Calculated properties

At the r2SCAN level, Ca4 Ge1 In3 [P4/mmm] shows a reflectance at 450 nm of 50 %, a reflectance at 550 nm of 62 %, a reflectance at 633 nm of 69 % and a reflectance at 650 nm of 70 %. At the r2SCAN level, Y8P3Se4S [R-3m] shows a reflectance at 450 nm of 19 %, a reflectance at 550 nm of 9 %, a reflectance at 633 nm of 35 % and a reflectance at 650 nm of 42 %. According to r²SCAN+rVV10, Bi2 Sn1 Sr2 [P4/mbm] has a reflectance at 450 nm of 43 %, a reflectance at 550 nm of 46 %, a reflectance at 633 nm of 44 % and a reflectance at 650 nm of 43 %. At the r2SCAN level, Ba2 In3 Mg1 Pd4 [P-4m2] shows a reflectance at 450 nm of 40 %, a reflectance at 550 nm of 66 %, a reflectance at 633 nm of 68 % and a reflectance at 650 nm of 68 %. At the r2SCAN level, Ca1 Ir4 Y1 [F-43m] shows a reflectance at 450 nm of 70 %, a reflectance at 550 nm of 72 %, a reflectance at 633 nm of 71 % and a reflectance at 650 nm of 72 %. According to r2SCAN, Bi1 Zn12 [I4/mmm] has a reflectance at 450 nm of 85 %, a reflectance at 550 nm of 85 %, a reflectance at 633 nm of 84 % and a reflectance at 650 nm of 84 %. According to r2SCAN, Cu1 Ni2 Se4 [Fd-3m] has a reflectance at 450 nm of 48 %, a reflectance at 550 nm of 51 %, a reflectance at 633 nm of 52 % and a reflectance at 650 nm of 52 %. According to r2SCAN, TiNi3Al2 [P-3m1] has a reflectance at 450 nm of 50 %, a reflectance at 550 nm of 44 %, a reflectance at 633 nm of 45 % and a reflectance at 650 nm of 44 %. At the r2SCAN level, Ca1 Ge1 Pd1 [Pnma] shows a reflectance at 450 nm of 39 %, a reflectance at 550 nm of 35 %, a reflectance at 633 nm of 62 % and a reflectance at 650 nm of 63 %. At the r²SCAN+rVV10 level, Pb3 Se4 Sn1 [P4/mmm] shows a reflectance at 450 nm of 61 %, a reflectance at 550 nm of 54 %, a reflectance at 633 nm of 50 % and a reflectance at 650 nm of 50 %. According to r2SCAN, B2 Ru1 Ta2 [P4/mnc] has a reflectance at 450 nm of 50 %, a reflectance at 550 nm of 51 %, a reflectance at 633 nm of 52 % and a reflectance at 650 nm of 53 %. At the r2SCAN level, Mn7GaN2 [P4/mmm] shows a reflectance at 450 nm of 41 %, a reflectance at 550 nm of 45 %, a reflectance at 633 nm of 47 % and a reflectance at 650 nm of 47 %. According to r2SCAN, Hf2 Si4 V3 [P21/c] has a reflectance at 450 nm of 45 %, a reflectance at 550 nm of 48 %, a reflectance at 633 nm of 50 % and a reflectance at 650 nm of 51 %. According to r2SCAN, Rh1 Ru1 Y2 Zn1 [Imm2] has a reflectance at 450 nm of 51 %, a reflectance at 550 nm of 47 %, a reflectance at 633 nm of 52 % and a reflectance at 650 nm of 52 %. According to r2SCAN, B4 Ca2 Rh3 Ru2 [Fmmm] has a reflectance at 450 nm of 37 %, a reflectance at 550 nm of 45 %, a reflectance at 633 nm of 51 % and a reflectance at 650 nm of 52 %. At the r2SCAN level, Ga2 Pt1 Rh3 [P2/m] shows a reflectance at 450 nm of 57 %, a reflectance at 550 nm of 58 %, a reflectance at 633 nm of 59 % and a reflectance at 650 nm of 60 %. At the r2SCAN level, Y4Ni2InGe4 [C2/m] shows a reflectance at 450 nm of 47 %, a reflectance at 550 nm of 51 %, a reflectance at 633 nm of 51 % and a reflectance at 650 nm of 51 %. At the r2SCAN level, PdAu2Zn4 [Cmmm] shows a reflectance at 450 nm of 55 %, a reflectance at 550 nm of 75 %, a reflectance at 633 nm of 81 % and a reflectance at 650 nm of 81 %. At the r²SCAN+rVV10 level, Bi2 Ni3 [P-3m1] shows a reflectance at 450 nm of 48 %, a reflectance at 550 nm of 53 %, a reflectance at 633 nm of 55 % and a reflectance at 650 nm of 56 %. At the r2SCAN level, Li5Hg4Pb [P4/mmm] shows a reflectance at 450 nm of 82 %, a reflectance at 550 nm of 77 %, a reflectance at 633 nm of 79 % and a reflectance at 650 nm of 80 %. At the r2SCAN level, Au3 Cu1 Ge4 Sr2 [P-4m2] shows a reflectance at 450 nm of 38 %, a reflectance at 550 nm of 47 %, a reflectance at 633 nm of 59 % and a reflectance at 650 nm of 61 %. According to r2SCAN, Pt1 Si2 Sr2 [C2/m] has a reflectance at 450 nm of 37 %, a reflectance at 550 nm of 42 %, a reflectance at 633 nm of 37 % and a reflectance at 650 nm of 37 %. According to r2SCAN, Ca2 P2 Pt5 [P4/mmm] has a reflectance at 450 nm of 52 %, a reflectance at 550 nm of 65 %, a reflectance at 633 nm of 65 % and a reflectance at 650 nm of 65 %. At the r2SCAN level, Al2 Pd1 Pt8 [C2/m] shows a reflectance at 450 nm of 61 %, a reflectance at 550 nm of 66 %, a reflectance at 633 nm of 69 % and a reflectance at 650 nm of 69 %. According to r2SCAN, B4 Ir4 La2 Rh1 [Fmmm] has a reflectance at 450 nm of 45 %, a reflectance at 550 nm of 49 %, a reflectance at 633 nm of 49 % and a reflectance at 650 nm of 50 %. According to r2SCAN, Pd2 Sn3 Sr3 [Cmcm] has a reflectance at 450 nm of 46 %, a reflectance at 550 nm of 49 %, a reflectance at 633 nm of 49 % and a reflectance at 650 nm of 49 %. At the r²SCAN+rVV10 level, Rh1 Te5 [Cmmm] shows a reflectance at 450 nm of 66 %, a reflectance at 550 nm of 70 %, a reflectance at 633 nm of 70 % and a reflectance at 650 nm of 70 %. At the r2SCAN level, YRh4Ga2Al [R-3m] shows a reflectance at 450 nm of 46 %, a reflectance at 550 nm of 53 %, a reflectance at 633 nm of 52 % and a reflectance at 650 nm of 53 %. At the r2SCAN level, Ga3 Mg1 Pt4 Sr2 [P-4m2] shows a reflectance at 450 nm of 51 %, a reflectance at 550 nm of 60 %, a reflectance at 633 nm of 63 % and a reflectance at 650 nm of 65 %. At the r²SCAN+rVV10 level, Ag3 Se4 Ti1 [P-43m] shows a reflectance at 450 nm of 25 %, a reflectance at 550 nm of 21 %, a reflectance at 633 nm of 15 % and a reflectance at 650 nm of 14 %. At the r2SCAN level, Mg6AlBi [Amm2] shows a reflectance at 450 nm of 83 %, a reflectance at 550 nm of 83 %, a reflectance at 633 nm of 82 % and a reflectance at 650 nm of 82 %. According to r2SCAN, Ga3 Mn1 Rh2 [P4/mmm] has a reflectance at 450 nm of 48 %, a reflectance at 550 nm of 47 %, a reflectance at 633 nm of 52 % and a reflectance at 650 nm of 53 %.